Computed values

1. amorphous Al$_{2}$O$_{3}$ with 7.2 OH groups/nm², C atom (in a molecule with no bond to the surface; bonded to H, 2 C and Ru; C-C 1.43 to 1.51 Å, C-Ru 2.24 Å; one of 2 alike) of intact adsorbed tricarbonyl(1,3-cyclohexadiene)ruthenium, adsorbate coverage of 0.90 per nm²: HSE06 ΔSCF on r2SCAN+rVV10 geometries (remark: its lab check passed, but had no case like this; one small patch, and a learned potential made the glass; the surface is metastable, as it has a lower form) core-level C 1s binding energy (from the vacuum level of the adsorbate-free surface, calibrated to one measured line) 289.91 eV